Compound; Symmetry; Case; experimental value; Method; Remark; Result
Ta7Mo; P4/mmm; +2% biaxial strain in the (001) plane; -; SevenNet-0 (machine-learned potential); -; volume 18 A^3/atom
1T-NbSe2; P-3m1; -2.4% uniaxial strain along [11-20]; unstrained NbSe2 (2H, P63/mmc): band gap = 0 eV (a metal, no gap); N12-SX; -; calculated band gap 0.0 eV
MgCuZn2O4; I-42m; at 2 GPa; -; PBEsol+DMFT; -; "maximum long-time d-shell magnetic moment in the paramagnetic phase 0.945 μB; largest instantaneous d-shell magnetic moment 0.976 μB"
Ge2H12B2N2; P21/c; at 4 GPa; -; rVV10; -; volume 8 A^3/atom
ZrSnPt2Se8; P1; -; -; rev-vdW-DF2; -; calculated band gap 0.3 eV
Hf3TiRh4As4; Pm; -; -; DFT-r2SCAN; -; ΔEf -1.0 eV/atom
Sr2RuAlO6; Fm-3m; +2% biaxial strain in the (001) plane; -; BLYP; not the ground state; net magnetization 0.2 μ_B/atom
sodium octafluorotantalate (Na3TaF8); C2/c; -2% biaxial strain in the (100) plane; -; DFT-PBEsol; -; calculated direct band gap 5.054 eV
PbHgZn2Te4; P3m1; -; -; PET-MAD-S 1.6 (machine-learned potential); -; "stiffness matrix element C11 57.13 GPa; stiffness matrix element C12 26.50 GPa; stiffness matrix element C13 24.37 GPa; stiffness matrix element C33 74.92 GPa; stiffness matrix element C44 -5.41 GPa"
Co4PdMn; Cm; -; -; DFT-r2SCAN; doubtful: it includes the strain energy of another functional's geometry; ΔEf 0.1 eV/atom
CaAuCdGe2; I-4m2; -; -; DFT-PBEsol; -; calculated band gap 0.0 eV
TiMoGe2Si2; F222; -; -; DFT-PBEsol; without LO-TO splitting; ω_max(Γ) 397 cm⁻¹
TiSnPt2S8; C2/m; +1.6% uniaxial strain along [001]; -; DFT-PBEsol; -; volume 21 A^3/atom
Ru2Co5Ni3; P3m1; -; -; DFT-r2SCAN; -; volume 11 A^3/atom
HfNb2P; Cmcm; +4.5% biaxial strain in the (001) plane, other dimensions held; -; PET-OMat-S (machine-learned potential); -; "E_strained − E_unstrained 71.36 meV per atom; direction-averaged in-plane stress σip (positive for tension) 13.07 GPa"
BaMgPH; P4/nmm; -; -; DFT-r2SCAN; -; B0 43 GPa
MgAu4As2; P4_2/mnm; -; -; DFT-r2SCAN; doubtful: it relaxed to a cell whose proportions differ from the given one's by over 8%; N(E) within ~0.4 eV of EF 0.167 states/eV per atom
C2H6Zn; P2_1/c; -; -; DFT-HSE06; -; calculated direct band gap 5.675 eV
DyCu2Pb2; I4/mmm; -; -; DFT-r2SCAN; -; highest spin magnetic moment among all atomic sites 4.563 μB
LuNi3Si2; P6/mmm; -; -; DFT (LDA); -; N(E) within ~0.2 eV of EF 0.674 states/eV per atom
Li2PbSnS2Se2; P-42m; P2 order with 67% unlike pairs; -; DFT-PBEsol; -; calculated band gap 1.6 eV
calcium indium sulfide (CaIn2S4); R3m; -; -; r²SCAN+D3(BJ); doubtful; direction-averaged hole mass mh (harmonic mean) 1.747 m0
GeSnSTe; R3m; -; -; PET-OMAD-S (machine-learned potential); -; volume 25 A^3/atom
LiTaTe2; P6_3/mmc; -; -; DFT-HSE06; -; ΔEf -0.7 eV/atom